## near-interface oxygen interstitial in SiO2/4H-SiC(11-20), depth 0.4 Å in amorphous SiO2 measured from interface 2, bonds to 1 C and 2 Si in the 0 charge state and to 2 Si in the -2 state
r2SCAN results
remark: one site in one model; its rebonding leaves an atom further out short of a bond; its depth differs with its charge; the same calculation in HSE06 missed its lab check
E_t − E_v (0/-1), 4H-SiC: 1.20 eV
E_t − E_v (-1/-2), 4H-SiC: 1.59 eV